a-In–Ga–Zn–O with cation ratio In:Ga:Zn = 3:1:2, H that isn't a hydroxyl's at an O vacancy holding one H (charge 0; with one electron trapped on metals)
functional: HSE06 on r2SCAN geometries
remark: not checked against measurements; a learned potential made the glass; such forms are almost never the stable ones; most sites may ionize in a larger cell
mean value of the isotropic ¹H hyperfine parameter over 7 sites: 74 MHz
minimum isotropic ¹H hyperfine coupling constant over 7 sites: 17 MHz
isotropic ¹H HFCC (max. of 7 sites): 108 MHz
1σ scatter of the ¹H Fermi contact coupling over 7 sites: 33 MHz